Calculated properties

Calculations on monoclinic Ge1 In2 O7 Si1 (Cm) with SevenNet-0+D3(BJ) (machine-learned potential) yield an enthalpy of formation of -2.0 eV/atom.

With PBEsol, we obtain for rhombohedral Au3 Ga1 Sb1 Zn3 (R3m) an enthalpy of formation of 0.0 eV/atom.

With r²SCAN, we obtain for trigonal Ge2 S5 Sb1 Sc1 (P3m1) (remark: doubtful: it includes the strain energy of another functional's geometry) an enthalpy of formation of -0.7 eV/atom.

With MACE-MPA-0 (machine-learned potential), we obtain for monoclinic ordered Ga0.75Al0.25N (Cm) an enthalpy of formation of -0.8 eV/atom.

With PBE, we obtain for cubic perovskite RbVF3 an enthalpy of formation of -2.6 eV/atom.

With PBEsol, we obtain for tetragonal O4 Si1 Ti1 (I41md) an enthalpy of formation of -2.9 eV/atom.

With PW91, we obtain for CaMnBi2 (P4/nmm) an enthalpy of formation of -0.3 eV/atom.

With PBE+U, we obtain for monoclinic Mn3 Ni1 O8 Rb1 (C2/m) an enthalpy of formation of -1.8 eV/atom.